Simulation summary

* GeSiCSn (space group Cm), (100) plane strained biaxially by -0.75%: LDA volume per atom 18.1 A^3/atom
* MgZn3S4 (space group P3m1), -0.75% biaxial strain in the (0001) plane: r2SCAN+D3(BJ) volume per atom 19.8 A^3/atom